First-principles data

PBEsol predicts that AuPTe (No. 8) (-2.4% uniaxial strain along [010]) (remark: doubtful) has a mean Fermi velocity of 6.927 10⁵ m/s.

r2SCAN predicts that AgIn8 (I4/mmm) (at 4 GPa) has a volume of 23.3 Å³/atom.

GFN1-xTB (tight binding) gives TiV5C4 (No. 83) a volume of 9.3 Å³/atom.

HSE06 predicts that CuCrCl3Br (No. 1) (remark: not the ground state) has a largest spin moment on one atom of 2.801 μB.

PBEsol predicts that PtSc2SnO6 (No. 146) (remark: without LO-TO splitting) has a highest zone-center phonon of 597 cm-1.

r2SCAN predicts that Ag2HgSnSe4 (No. 31) (+3% uniaxial strain along [010]) has a calculated band gap of 0.00 eV.

PBEsol gives Ag2SnSiTe4 (P1) (+3% uniaxial strain along [010]) an energy relative to the unstrained cell of 1.376 meV/atom and a uniaxial stress, positive in tension of 0.457 GPa.

TASK predicts that GeSe2 (Fdd2) has a calculated band gap of 2.45 eV. Measurements on GeSe2 (amorphous) find an optical gap of 2.25 eV.

r2SCAN gives Ge2ZrSnO6 (P4/mmm) (remark: doubtful) a hole mass (harmonic mean over directions) of 1.634 m_e.

HSE06 gives Sr4Au3Sb (I4/mmm) (-2% biaxial strain in the (001) plane) a calculated band gap of 0.00 eV.

LDA gives Ni2RhAl4 (R-3m) (on the lattice of Ir2RhAl4) a calculated band gap of 0.00 eV.

r2SCAN+D3(BJ) gives C12H12N2Se2 (P-1) (at 3 GPa) a volume of 9.1 Å³/atom.

r2SCAN gives Ga4NP2As (No. 156) (P3m1 order with 10% unlike pairs) a density of 4.804 g/cm³, a mean distance to the nearest neighbour of 2.225 Å, a lattice constant a of 3.735 Å and a lattice constant c of 24.59 Å.

PBEsol predicts that WAs (No. 62) (on the lattice of WP) has an elastic Debye temperature of 414.8 K.

HLE17 predicts that Cr3C2 (Cmcm) (-1.2% uniaxial strain along [010]) has a density of states within about 0.2 eV of the Fermi level of 0.875 states/eV per atom.

r2SCAN predicts that Hf3B2 (P4/mbm) has a density of states within about 0.2 eV of the Fermi level of 0.906 states/eV per atom, a shear modulus (Hill average) of 98.93 GPa, a Young's modulus (Hill average) of 247.9 GPa, an elastic constant C11 of 290.8 GPa, an elastic constant C12 of 106.9 GPa and an elastic constant C13 of 113.5 GPa.

PBE0 predicts that Zn4S3Te (R3m) (at 4 GPa) has a calculated smallest direct gap of 1.953 eV.

r2SCAN gives CoNi (No. 51) (at 20 GPa) a Poisson's ratio (Hill average) of 0.340, a longitudinal speed of sound in a polycrystal of 6.842 km/s, a transverse speed of sound in a polycrystal of 3.373 km/s and an elastic Debye temperature of 525.8 K.

optB88-vdW gives CsBaHgBi (No. 216) a calculated smallest direct gap of 0.926 eV.

PBEsol predicts that Lu2Pb2O7 (No. 227) has a formation energy of -2.14 eV/atom.

HSE06 gives B8P6SbAs (Amm2) an electron effective mass of 0.29 m_e.

PET-OMat-S+D3(BJ) (machine-learned potential) predicts that AgZnCdTlS4 (No. 40) has a bulk modulus of 58 GPa.

r2SCAN gives B2AsBi (R3m) a formation energy of 0.47 eV/atom.

PBEsol gives OsCuC5N6O (No. 107) a volume of 21.0 Å³/atom.